DFT-r2SCAN run on Al₂AuNi (P4/mmm, No. 123) finished: average volume per atom = 13.8 Å³ per atom
DFT-r2SCAN run on Rh₄TaMg₃ (R3̄m, No. 166) finished: average volume per atom = 15.0 Å³ per atom
r²SCAN+U run on Cu₂Sr₃O₄Cl₂ (I4/mmm, No. 139) finished: average volume per atom = 16.0 Å³ per atom
DFT-r2SCAN run on VFe5Si4 (P4/mmm) finished: average volume per atom = 10.5 Å³ per atom
DFT-r2SCAN run on AuCoNa₂H₆ (P3̄m1, No. 164) finished: average volume per atom = 11.0 Å³ per atom
r²SCAN+rVV10 run on ScMgRbSe₃ (P2₁/m, No. 11) finished: average volume per atom = 28.4 Å³ per atom
DFT-r2SCAN run on GaPt₄Ni₃ (I4/mmm, No. 139) finished: average volume per atom = 13.4 Å³ per atom
r²SCAN+rVV10 run on NbNa₂FrSe₄ (I4̄2m, No. 121) finished: average volume per atom = 33.1 Å³ per atom